Calculated properties

ordered Sn0.375Si0.125Ge0.5 [P3m1, trigonal], substitutional Sb on the Ge site (Sb_Ge) (next to 1 Ge and 3 Si), 25% Sb substitution
functional: r2SCAN
calculated ε(lowest unoccupied) − ε(highest occupied): 0.000 eV

GeSi4 [Cm], neutral Si vacancy (site 4 of 8), 30-atom cell
functional: PBEsol
calculated ε(lowest unoccupied) − ε(highest occupied): 0.000 eV